First-principles data

monoclinic C22H8NiO6S12 in P2_1/c, external pressure of 1.5 GPa / HSE06+D3(BJ) / calculated E_gap 0.8 eV
PtSi2O4 in P21/c, -2% uniaxial strain along [100] / r²SCAN+rVV10 (remark: doubtful) / mh* (harmonic average over directions) 0.702 m0
monoclinic plumbic bromide in C2/c, external pressure of 8 GPa / rVV10 / mean atomic volume 27 A^3/atom
trigonal Cs2YScSe4 in P-3m1 / HSE06 hybrid DFT / mean atomic volume 31 A^3/atom
monoclinic TiSnS2Se2 in Cm, -1.6% strain applied along the [010] axis / rVV10 / mean atomic volume 24 A^3/atom
orthorhombic MnAg5 in Cmmm / r2SCAN meta-GGA / mean atomic volume 17 A^3/atom
tetragonal FePt6Ni in P4/mmm, (001)-plane biaxial strain: +4.5% / PBEsol+DMFT / largest local d moment surviving at long times in the paramagnet 2.801 μ_B / maximum instantaneous local moment of a d shell 2.959 μ_B
hexagonal Sr2CuZn2Sb3 in P6_3/mmc, external pressure of 2 GPa / DFT (PBEsol) / calculated E_gap 0.0 eV